First-principles data

crystal; case; method; remark; result
gaseous BiPh3; name: triphenylbismuth; G0W0@ωB97X-D3(BJ)//ωB97X-D3(BJ); -; IE of occupied level 1, numbered from the top with degenerate levels merged 8.3 eV
gaseous MoH5; name: molybdenum pentahydride; G0W0@ωB97X-D3(BJ)//ωB97X-D3(BJ); not checked against measurements; "IE of occupied level 1, numbered from the top with degenerate levels merged 9.0 eV; IE of occupied level 2, numbered from the top with degenerate levels merged 10.5 eV; IE of occupied level 3, numbered from the top with degenerate levels merged 10.8 eV; IE of occupied level 4, numbered from the top with degenerate levels merged 11.6 eV; IE of occupied level 5, numbered from the top with degenerate levels merged 11.8 eV; IE of occupied level 6, numbered from the top with degenerate levels merged 12.0 eV"
gaseous chd; name: 1,3-cyclohexadiene; G0W0@ωB97X-D3(BJ)//ωB97X-D3(BJ); -; "IE of occupied level 1, numbered from the top with degenerate levels merged 8.4 eV; IE of occupied level 2, numbered from the top with degenerate levels merged 11.1 eV; IE of occupied level 3, numbered from the top with degenerate levels merged 11.5 eV; IE of occupied level 4, numbered from the top with degenerate levels merged 12.0 eV; IE of occupied level 5, numbered from the top with degenerate levels merged 13.1 eV; IE of occupied level 6, numbered from the top with degenerate levels merged 13.7 eV"
gaseous Ti(NH2)3(NMe2); name: triamido(dimethylamido)titanium; G0W0@ωB97X-D3(BJ)//ωB97X-D3(BJ); not checked against measurements; "IE of occupied level 1, numbered from the top with degenerate levels merged 8.4 eV; IE of occupied level 2, numbered from the top with degenerate levels merged 8.9 eV; IE of occupied level 3, numbered from the top with degenerate levels merged 9.7 eV; IE of occupied level 4, numbered from the top with degenerate levels merged 11.2 eV; IE of occupied level 5, numbered from the top with degenerate levels merged 12.2 eV; IE of occupied level 6, numbered from the top with degenerate levels merged 12.9 eV"
gaseous iPrOH; name: isopropanol; G0W0@ωB97X-D3(BJ)//ωB97X-D3(BJ); -; "IE of occupied level 1, numbered from the top with degenerate levels merged 10.7 eV; IE of occupied level 2, numbered from the top with degenerate levels merged 12.0 eV; IE of occupied level 3, numbered from the top with degenerate levels merged 13.1 eV; IE of occupied level 4, numbered from the top with degenerate levels merged 13.4 eV; IE of occupied level 5, numbered from the top with degenerate levels merged 13.8 eV; IE of occupied level 6, numbered from the top with degenerate levels merged 14.1 eV"
gaseous SbFCl; name: chlorofluoroantimony; G0W0@ωB97X-D3(BJ)//ωB97X-D3(BJ); not checked against measurements; "IE of occupied level 1, numbered from the top with degenerate levels merged 8.7 eV; IE of occupied level 2, numbered from the top with degenerate levels merged 11.7 eV; IE of occupied level 3, numbered from the top with degenerate levels merged 12.0 eV; IE of occupied level 4, numbered from the top with degenerate levels merged 12.1 eV; IE of occupied level 5, numbered from the top with degenerate levels merged 12.3 eV; IE of occupied level 6, numbered from the top with degenerate levels merged 12.6 eV"
gaseous CuF(NH2); name: amidofluorocopper; G0W0@ωB97X-D3(BJ)//ωB97X-D3(BJ); not checked against measurements; "IE of occupied level 1, numbered from the top with degenerate levels merged 10.7 eV; IE of occupied level 2, numbered from the top with degenerate levels merged 10.8 eV; IE of occupied level 3, numbered from the top with degenerate levels merged 11.1 eV; IE of occupied level 4, numbered from the top with degenerate levels merged 11.1 eV; IE of occupied level 5, numbered from the top with degenerate levels merged 11.3 eV; IE of occupied level 6, numbered from the top with degenerate levels merged 11.6 eV"
gaseous RhH(PF3); name: hydrido(trifluorophosphine)rhodium; G0W0@ωB97X-D3(BJ)//ωB97X-D3(BJ); not checked against measurements; "IE of occupied level 1, numbered from the top with degenerate levels merged 7.9 eV; IE of occupied level 2, numbered from the top with degenerate levels merged 8.7 eV; IE of occupied level 3, numbered from the top with degenerate levels merged 9.3 eV; IE of occupied level 4, numbered from the top with degenerate levels merged 9.9 eV; IE of occupied level 5, numbered from the top with degenerate levels merged 12.4 eV; IE of occupied level 6, numbered from the top with degenerate levels merged 13.5 eV"
gaseous SnCl3(StBu); name: (tert-butanethiolato)trichlorotin; G0W0@ωB97X-D3(BJ)//ωB97X-D3(BJ); -; IE of occupied level 1, numbered from the top with degenerate levels merged 9.8 eV
gaseous GeH2F; name: fluorogermyl radical; G0W0@ωB97X-D3(BJ)//ωB97X-D3(BJ); not checked against measurements; "IE of occupied level 1, numbered from the top with degenerate levels merged 9.4 eV; IE of occupied level 2, numbered from the top with degenerate levels merged 12.5 eV; IE of occupied level 3, numbered from the top with degenerate levels merged 13.0 eV; IE of occupied level 4, numbered from the top with degenerate levels merged 14.5 eV; IE of occupied level 5, numbered from the top with degenerate levels merged 14.9 eV; IE of occupied level 6, numbered from the top with degenerate levels merged 15.0 eV"
gaseous ScCp2(SH); name: bis(cyclopentadienyl)(sulfanyl)scandium; G0W0@ωB97X-D3(BJ)//ωB97X-D3(BJ); not checked against measurements; "IE of occupied level 1, numbered from the top with degenerate levels merged 8.6 eV; IE of occupied level 2, numbered from the top with degenerate levels merged 8.6 eV; IE of occupied level 3, numbered from the top with degenerate levels merged 9.2 eV; IE of occupied level 4, numbered from the top with degenerate levels merged 9.2 eV; IE of occupied level 5, numbered from the top with degenerate levels merged 9.4 eV; IE of occupied level 6, numbered from the top with degenerate levels merged 12.4 eV"
gaseous SbPhCl2; name: dichloro(phenyl)antimony; G0W0@ωB97X-D3(BJ)//ωB97X-D3(BJ); -; IE of occupied level 1, numbered from the top with degenerate levels merged 9.6 eV
gaseous Mg(NH2)2; name: diamidomagnesium; G0W0@ωB97X-D3(BJ)//ωB97X-D3(BJ); -; IE of occupied level 1, numbered from the top with degenerate levels merged 8.9 eV
gaseous SO2Br; name: bromodioxosulfur; G0W0@ωB97X-D3(BJ)//ωB97X-D3(BJ); not checked against measurements; "IE of occupied level 1, numbered from the top with degenerate levels merged 10.8 eV; IE of occupied level 2, numbered from the top with degenerate levels merged 11.7 eV; IE of occupied level 3, numbered from the top with degenerate levels merged 12.0 eV; IE of occupied level 4, numbered from the top with degenerate levels merged 13.1 eV; IE of occupied level 5, numbered from the top with degenerate levels merged 13.1 eV; IE of occupied level 6, numbered from the top with degenerate levels merged 13.6 eV"
gaseous MoCl4(NCMe)2; name: bis(acetonitrile)tetrachloromolybdenum; G0W0@ωB97X-D3(BJ)//ωB97X-D3(BJ); not checked against measurements; "IE of occupied level 1, numbered from the top with degenerate levels merged 8.1 eV; IE of occupied level 2, numbered from the top with degenerate levels merged 9.3 eV; IE of occupied level 3, numbered from the top with degenerate levels merged 9.8 eV; IE of occupied level 4, numbered from the top with degenerate levels merged 10.3 eV; IE of occupied level 5, numbered from the top with degenerate levels merged 10.6 eV; IE of occupied level 6, numbered from the top with degenerate levels merged 11.1 eV"
gaseous Hf(OMe)4(SMe2); name: (dimethyl sulfide)tetramethoxohafnium; G0W0@ωB97X-D3(BJ)//ωB97X-D3(BJ); not checked against measurements; "IE of occupied level 1, numbered from the top with degenerate levels merged 9.2 eV; IE of occupied level 2, numbered from the top with degenerate levels merged 9.7 eV; IE of occupied level 3, numbered from the top with degenerate levels merged 9.8 eV; IE of occupied level 4, numbered from the top with degenerate levels merged 10.1 eV; IE of occupied level 5, numbered from the top with degenerate levels merged 10.4 eV; IE of occupied level 6, numbered from the top with degenerate levels merged 10.7 eV"
gaseous MoO2(OiPr); name: isopropoxodioxomolybdenum; G0W0@ωB97X-D3(BJ)//ωB97X-D3(BJ); not checked against measurements; "IE of occupied level 1, numbered from the top with degenerate levels merged 8.9 eV; IE of occupied level 2, numbered from the top with degenerate levels merged 11.1 eV; IE of occupied level 3, numbered from the top with degenerate levels merged 11.4 eV; IE of occupied level 4, numbered from the top with degenerate levels merged 12.1 eV; IE of occupied level 5, numbered from the top with degenerate levels merged 12.5 eV; IE of occupied level 6, numbered from the top with degenerate levels merged 12.7 eV"
gaseous Se(NMe2); name: (dimethylamido)selenium; G0W0@ωB97X-D3(BJ)//ωB97X-D3(BJ); not checked against measurements; "IE of occupied level 1, numbered from the top with degenerate levels merged 7.9 eV; IE of occupied level 2, numbered from the top with degenerate levels merged 8.3 eV; IE of occupied level 3, numbered from the top with degenerate levels merged 8.6 eV; IE of occupied level 4, numbered from the top with degenerate levels merged 9.8 eV; IE of occupied level 5, numbered from the top with degenerate levels merged 11.2 eV; IE of occupied level 6, numbered from the top with degenerate levels merged 12.9 eV"
gaseous BMe2(iPr); name: isopropyldimethylborane; G0W0@ωB97X-D3(BJ)//ωB97X-D3(BJ); -; "IE of occupied level 1, numbered from the top with degenerate levels merged 10.3 eV; IE of occupied level 2, numbered from the top with degenerate levels merged 11.0 eV; IE of occupied level 3, numbered from the top with degenerate levels merged 12.2 eV; IE of occupied level 4, numbered from the top with degenerate levels merged 13.4 eV; IE of occupied level 5, numbered from the top with degenerate levels merged 13.7 eV; IE of occupied level 6, numbered from the top with degenerate levels merged 14.0 eV"
gaseous W(CO)(N2); name: carbonyl(dinitrogen)tungsten; G0W0@ωB97X-D3(BJ)//ωB97X-D3(BJ); "not checked against measurements; a ground state's spin is unsure"; "IE of occupied level 1, numbered from the top with degenerate levels merged 6.3 eV; IE of occupied level 2, numbered from the top with degenerate levels merged 7.4 eV; IE of occupied level 3, numbered from the top with degenerate levels merged 7.4 eV; IE of occupied level 4, numbered from the top with degenerate levels merged 8.0 eV; IE of occupied level 5, numbered from the top with degenerate levels merged 8.2 eV; IE of occupied level 6, numbered from the top with degenerate levels merged 14.2 eV"
gaseous RuO2; name: ruthenium dioxide; G0W0@ωB97X-D3(BJ)//ωB97X-D3(BJ); not checked against measurements; "IE of occupied level 1, numbered from the top with degenerate levels merged 10.1 eV; IE of occupied level 2, numbered from the top with degenerate levels merged 11.5 eV; IE of occupied level 3, numbered from the top with degenerate levels merged 12.3 eV; IE of occupied level 4, numbered from the top with degenerate levels merged 14.7 eV; IE of occupied level 5, numbered from the top with degenerate levels merged 15.4 eV; IE of occupied level 6, numbered from the top with degenerate levels merged 27.8 eV"
gaseous GeCl3(OMe); name: trichloro(methoxy)germane; G0W0@ωB97X-D3(BJ)//ωB97X-D3(BJ); -; "IE of occupied level 1, numbered from the top with degenerate levels merged 11.5 eV; IE of occupied level 2, numbered from the top with degenerate levels merged 12.1 eV; IE of occupied level 3, numbered from the top with degenerate levels merged 12.1 eV; IE of occupied level 4, numbered from the top with degenerate levels merged 12.3 eV; IE of occupied level 5, numbered from the top with degenerate levels merged 12.8 eV; IE of occupied level 6, numbered from the top with degenerate levels merged 13.2 eV"
gaseous GaCl2(Me-amd); name: dichloro(N,N'-dimethylacetamidinato)gallium; G0W0@ωB97X-D3(BJ)//ωB97X-D3(BJ); -; IE of occupied level 1, numbered from the top with degenerate levels merged 8.9 eV
gaseous Ir(EtCp)(CO); name: carbonyl(ethylcyclopentadienyl)iridium; G0W0@ωB97X-D3(BJ)//ωB97X-D3(BJ); "not checked against measurements; a ground state's spin is unsure"; "IE of occupied level 1, numbered from the top with degenerate levels merged 7.0 eV; IE of occupied level 2, numbered from the top with degenerate levels merged 7.2 eV; IE of occupied level 3, numbered from the top with degenerate levels merged 7.9 eV; IE of occupied level 4, numbered from the top with degenerate levels merged 8.2 eV; IE of occupied level 5, numbered from the top with degenerate levels merged 8.6 eV; IE of occupied level 6, numbered from the top with degenerate levels merged 8.9 eV"
gaseous W(NtBu)2(NMe2); name: bis(tert-butylimido)(dimethylamido)tungsten; G0W0@ωB97X-D3(BJ)//ωB97X-D3(BJ); not checked against measurements; "IE of occupied level 1, numbered from the top with degenerate levels merged 7.3 eV; IE of occupied level 2, numbered from the top with degenerate levels merged 8.6 eV; IE of occupied level 3, numbered from the top with degenerate levels merged 8.7 eV; IE of occupied level 4, numbered from the top with degenerate levels merged 9.6 eV; IE of occupied level 5, numbered from the top with degenerate levels merged 9.8 eV; IE of occupied level 6, numbered from the top with degenerate levels merged 11.8 eV"
gaseous In(NEtMe)2; name: bis(ethylmethylamido)indium; G0W0@ωB97X-D3(BJ)//ωB97X-D3(BJ); not checked against measurements; "IE of occupied level 1, numbered from the top with degenerate levels merged 7.1 eV; IE of occupied level 2, numbered from the top with degenerate levels merged 7.7 eV; IE of occupied level 3, numbered from the top with degenerate levels merged 8.2 eV; IE of occupied level 4, numbered from the top with degenerate levels merged 10.1 eV; IE of occupied level 5, numbered from the top with degenerate levels merged 10.5 eV; IE of occupied level 6, numbered from the top with degenerate levels merged 11.9 eV"
gaseous BiPh; name: phenylbismuth; G0W0@ωB97X-D3(BJ)//ωB97X-D3(BJ); not checked against measurements; "IE of occupied level 1, numbered from the top with degenerate levels merged 7.6 eV; IE of occupied level 2, numbered from the top with degenerate levels merged 8.1 eV; IE of occupied level 3, numbered from the top with degenerate levels merged 9.2 eV; IE of occupied level 4, numbered from the top with degenerate levels merged 9.6 eV; IE of occupied level 5, numbered from the top with degenerate levels merged 9.6 eV; IE of occupied level 6, numbered from the top with degenerate levels merged 9.9 eV"
gaseous Co(CO)4; name: tetracarbonylcobalt; G0W0@ωB97X-D3(BJ)//ωB97X-D3(BJ); not checked against measurements; "IE of occupied level 1, numbered from the top with degenerate levels merged 7.9 eV; IE of occupied level 2, numbered from the top with degenerate levels merged 8.6 eV; IE of occupied level 3, numbered from the top with degenerate levels merged 8.9 eV; IE of occupied level 4, numbered from the top with degenerate levels merged 9.0 eV; IE of occupied level 5, numbered from the top with degenerate levels merged 9.7 eV; IE of occupied level 6, numbered from the top with degenerate levels merged 14.9 eV"
gaseous Zn(SiMe3)2; name: bis(trimethylsilyl)zinc; G0W0@ωB97X-D3(BJ)//ωB97X-D3(BJ); -; IE of occupied level 1, numbered from the top with degenerate levels merged 7.6 eV
gaseous Zr(NMe2)4; name: tetrakis(dimethylamido)zirconium (TDMAZ); G0W0@ωB97X-D3(BJ)//ωB97X-D3(BJ); not checked against measurements; "IE of occupied level 1, numbered from the top with degenerate levels merged 7.7 eV; IE of occupied level 2, numbered from the top with degenerate levels merged 8.3 eV; IE of occupied level 3, numbered from the top with degenerate levels merged 10.7 eV; IE of occupied level 4, numbered from the top with degenerate levels merged 11.0 eV; IE of occupied level 5, numbered from the top with degenerate levels merged 12.8 eV; IE of occupied level 6, numbered from the top with degenerate levels merged 13.6 eV"
gaseous MoCl3(NMe2); name: trichloro(dimethylamido)molybdenum; G0W0@ωB97X-D3(BJ)//ωB97X-D3(BJ); not checked against measurements; "IE of occupied level 1, numbered from the top with degenerate levels merged 8.0 eV; IE of occupied level 2, numbered from the top with degenerate levels merged 8.7 eV; IE of occupied level 3, numbered from the top with degenerate levels merged 10.2 eV; IE of occupied level 4, numbered from the top with degenerate levels merged 10.9 eV; IE of occupied level 5, numbered from the top with degenerate levels merged 11.3 eV; IE of occupied level 6, numbered from the top with degenerate levels merged 11.7 eV"
gaseous PdF2; name: palladium difluoride; G0W0@ωB97X-D3(BJ)//ωB97X-D3(BJ); "not checked against measurements; a ground state's spin is unsure"; "IE of occupied level 1, numbered from the top with degenerate levels merged 11.7 eV; IE of occupied level 2, numbered from the top with degenerate levels merged 11.9 eV; IE of occupied level 3, numbered from the top with degenerate levels merged 12.3 eV; IE of occupied level 4, numbered from the top with degenerate levels merged 12.8 eV; IE of occupied level 5, numbered from the top with degenerate levels merged 12.8 eV; IE of occupied level 6, numbered from the top with degenerate levels merged 13.2 eV"